First-principles data

With HSE06 ΔSCF on r2SCAN+rVV10 geometries, we obtain for a Si atom (in C4H11NSi; bonded to N and 2 C, and to O of the surface) of the adsorbed product of the step O-SiMe2(NMe2)* + H → O-SiMe(NMe2)(CH2)* + H2 (earlier: SiMe2(NMe2)2 binds at O-H and loses NMe2 as HNMe2) on α-cristobalite SiO2(101) with 4.9 single silanols per nm² (coverage 0.61 per nm²) (remark: not checked against measurements; the product may have lower forms) a core-level Si 2p3/2 binding-energy shift (relative to Si bonded to 2 N and 2 C in gaseous SiMe2(NMe2)2) of 1.21 eV.
Calculations on a Si atom (in SiH2; bonded to 2 H, and to 2 O of the surface) of reacted SiH2I2 (split into SiH2 (on O), I (on Zn) and I (on In)) on amorphous InGaZnO4 surface with OH at an areal density of 6.9 nm⁻² (adsorbed at an areal density of 0.86/nm²) with r2SCAN ΔSCF on r2SCAN+rVV10 geometries (remark: not checked against measurements; one small patch, and a learned potential made the glass; the surface is metastable, as it has a lower form; other products may be lower) yield a core-level Si 2p3/2 binding-energy shift (relative to Si bonded to 2 H and 2 I in gaseous SiH2I2) of -2.12 eV, an initial-state part of the Si 2p3/2 shift (relative to Si bonded to 2 H and 2 I in gaseous SiH2I2) of -1.74 eV and a final-state (screening) part of the Si 2p3/2 shift (relative to Si bonded to 2 H and 2 I in gaseous SiH2I2) of -0.38 eV.